| compound | space group | case | functional | result |
|---|---|---|---|---|
| Fe3Ga | Pm-3n | Co substituting for Fe, 1 in 24 | PBEsol | D(E) averaged from about 0.4 eV below to about 0.4 eV above E_F 0.736 states/eV per atom; near-E_F spin polarization -9.55 %; net spin magnetic moment per cell 50.6 μ_B; max. atomic spin moment m_s 2.284 μ_B |
| BiY4As2Se | #10 | neutral Y-on-Bi antisite, 32-atom supercell | HSE06 | D(E) averaged from about 0.4 eV below to about 0.4 eV above E_F 0.424 states/eV per atom |
| TaRh2Ga | P4/mmm | neutral Rh vacancy, 32-atom cell | r2SCAN | D(E) averaged from about 0.4 eV below to about 0.4 eV above E_F 0.482 states/eV per atom |
| Pd4Sc5Si6 | #12 | Mg substituting for Sc (12-fold site), on 1 of 10 sublattice sites | PBEsol | D(E) averaged from about 0.4 eV below to about 0.4 eV above E_F 0.369 states/eV per atom |
| Sn2In5 | #12 | neutral H interstitial, 28-atom supercell | r2SCAN+SOC | D(E) averaged from about 0.4 eV below to about 0.4 eV above E_F 0.446 states/eV per atom |
| Al3NiMg2 | #194 | neutral Mg monovacancy, 36-atom supercell | HSE06 | D(E) averaged from about 0.4 eV below to about 0.4 eV above E_F 0.274 states/eV per atom |
| InAlNSb | P3m1 | neutral Al-on-In antisite, 36-atom cell | HSE06 | D(E) averaged from about 0.4 eV below to about 0.4 eV above E_F 0.171 states/eV per atom |
| GaV2C | #194 | Cu substituting for Ga, on 1 of 8 sublattice sites | PBEsol | D(E) averaged from about 0.4 eV below to about 0.4 eV above E_F 0.563 states/eV per atom |
| CoAg2Cu | Pmm2 | Zn substituting for Cu, 1 in 8 | SOGGA | D(E) averaged from about 0.4 eV below to about 0.4 eV above E_F 0.936 states/eV per atom; near-E_F spin polarization -66.62 %; net spin magnetic moment per cell 13.14 μ_B; max. atomic spin moment m_s 1.722 μ_B |
| Ru7B3 | #186 | - | vdW-DF2 | D(E) averaged from about 0.4 eV below to about 0.4 eV above E_F 0.874 states/eV per atom |
| W2N3 | #194 | Br substituting for N (3-fold site), on 1 of 24 sublattice sites | r2SCAN+D3(BJ)+SOC | D(E) averaged from about 0.4 eV below to about 0.4 eV above E_F 0.306 states/eV per atom |
| In3Ga3P2Sb4 | Cm | - | PBEsol | D(E) averaged from about 0.4 eV below to about 0.4 eV above E_F 0.124 states/eV per atom |
| HfCo2Si2 | #139 | - | rMS-RPBEl | D(E) averaged from about 0.4 eV below to about 0.4 eV above E_F 0.466 states/eV per atom |
| HfNbNiSi2 | C2/m | neutral Hf interstitial, 30-atom cell | PBEsol | D(E) averaged from about 0.4 eV below to about 0.4 eV above E_F 0.454 states/eV per atom |
| Al6Cu2Ni3Co | #99 | - | r2SCAN | D(E) averaged from about 0.4 eV below to about 0.4 eV above E_F 0.307 states/eV per atom; near-E_F spin polarization 3.25 %; max. atomic spin moment m_s 0.745 μ_B |
| IrMgP | #14 | Pt substituting for Ir, on 1 of 8 sublattice sites | PBEsol | D(E) averaged from about 0.4 eV below to about 0.4 eV above E_F 0.234 states/eV per atom |